Formula & Space group & Case & expt. & Theory & Remark & Result \\
\hline
cubic Fe₈Nb₇Sb₈ & F-43m & - & - & r2SCAN & - & volume 18 A^3/atom \\
orthorhombic WInN₃ & Pnma & - & - & r2SCAN & - & calculated density 8.40 g/cm3; E_hull (compound itself excluded from the hull) 72 meV per atom; atomisation energy per atom 5.20 eV/atom \\
cubic CoFe₃Nb₄Sb₄ & P-43m & - & - & r2SCAN & - & calculated density 8.65 g/cm3; E_hull (compound itself excluded from the hull) 47 meV per atom; atomisation energy per atom 4.79 eV/atom; density of states at the Fermi level 0.57 per eV per atom \\
monoclinic W₃Zr₂B₃ & P2₁/m & - & - & r2SCAN & - & calculated density 12.11 g/cm3; E_hull (compound itself excluded from the hull) 91 meV per atom; atomisation energy per atom 7.26 eV/atom; density of states at the Fermi level 0.25 per eV per atom \\
orthorhombic Au₂BaSiS₄ & I222 & - & - & r2SCAN & - & bulk modulus B 34 GPa \\
tetragonal Zn₄SiN₄ & P4₂/nmc & - & - & r2SCAN & - & calculated density 6.26 g/cm3; E_hull (compound itself excluded from the hull) 256 meV per atom; atomisation energy per atom 3.49 eV/atom \\
La4SbO4I & C2/m & (001) surface & - & r2SCAN+D4 & - & ionisation energy 3.0 eV \\
orthorhombic FeK₂Te₂ & Ibam & - & - & r2SCAN & - & calculated density 3.68 g/cm3; atomisation energy per atom 3.04 eV/atom \\
ErNi2ScO5 & P-1 & - & - & HSE06 & 4f moments left out & maximum local moment m_max 1.69 μB; net magnetization 0.00 T; FM stabilisation energy against the most favourable competing order -45 meV per magnetic atom \\
YCr2Si2C & P4/mmm & - & - & PBEsol & the magnetic order is undecided & maximum local moment m_max 0.44 μB; net magnetization 0.15 T; Fermi-level spin polarization magnitude 33 %; FM stabilisation energy against the most favourable competing order 3 meV per magnetic atom \\
cubic Co₁₆Mn₇ScSi₈ & Fm-3m & - & - & r2SCAN & - & bulk modulus B 229 GPa \\
monoclinic InSc₃Se₆ & P2/c & - & - & r2SCAN+rVV10 & - & heat of formation -1.6 eV/atom \\
tetragonal Ga₃CoCr₆ & P4/mmm & - & - & BEEF-vdW & - & volume 13 A^3/atom \\
ZnAl3O5 & P21/c & - & - & r2SCAN & - & heat of formation -2.9 eV/atom \\
triclinic platinum trifluoride (PtF₃) & P-1 & - & - & r2SCAN+rVV10 & - & calculated density 7.70 g/cm3; atomisation energy per atom 3.51 eV/atom \\
tetragonal Cu₂Ag₂O₃ & I4₁/amd & - & Cu2Ag2O3 (I41/amd): optical gap = 2.2 eV (direct, RF magnetron sputtered film) & HSE06 & - & calculated band gap Eg 2.3 eV \\
NbVCo & Imma & - & - & PBEsol & - & volume 13 A^3/atom \\
R-phase bismuth ferrite & - & - & - & r2SCAN & - & net magnetization μ_0M due to spin canting 7.8 mT \\
tetragonal TaSr₂P₂ & P4/nmm & - & - & r2SCAN & - & heat of formation -1.0 eV/atom \\
fluorite calcium fluoride (111) & - & - & CaF2 (Fm-3m): ionisation energy = 11.96 eV (printed as work function, counted from valence band top) & r2SCAN & - & ionisation energy 8.5 eV \\
monoclinic WV₈Ge (21-1) & P2/m & - & - & r2SCAN & - & E_surf 2.6 J/m2 \\
monoclinic BaYO₄B & C2 & - & - & r2SCAN & - & volume 15 A^3/atom \\
trigonal TiGa₂MgO₆ & P-3m1 & - & - & r2SCAN & - & calculated density 4.03 g/cm3; E_hull (compound itself excluded from the hull) 150 meV per atom; atomisation energy per atom 5.43 eV/atom \\
orthorhombic ScGeO₅B & Pnnm & - & - & r2SCAN & - & calculated band gap Eg 4.3 eV \\
Na3MoN3 & Cmc21 & - & - & r2SCAN & - & bulk modulus B 54 GPa \\
orthorhombic Ni₂TcB₂ (122) & Pmmm & spin polarization neglected & - & r2SCAN & - & E_surf 2.6 J/m2 \\
monoclinic Ru₃YP₄ & Pc & - & - & r2SCAN+rVV10 & - & calculated density 6.80 g/cm3; E_hull (compound itself excluded from the hull) 180 meV per atom; atomisation energy per atom 5.62 eV/atom; density of states at the Fermi level 0.34 per eV per atom \\
monoclinic IrMgPb₂O₆ & C2/m & - & - & HSE06 & the magnetic order is undecided & magnetic moment 0.0 μB/atom \\
cubic IrZrSb & F-43m & - & - & the RPA on formation and cohesion (on r2SCAN's orbitals) & from hcp Zr & RPA formation energy -1.04 eV/atom \\
monoclinic Rh₃BiS₆ & P2/c & - & - & r2SCAN+rVV10 & - & calculated density 6.44 g/cm3; E_hull (compound itself excluded from the hull) 68 meV per atom; atomisation energy per atom 4.38 eV/atom \\
Nb2Tc & I4/mmm & (103) surface & - & r2SCAN & - & work function Φ 4.5 eV \\
hexagonal WY₃N₅ & P6₃mc & - & - & r2SCAN & - & volume 16 A^3/atom \\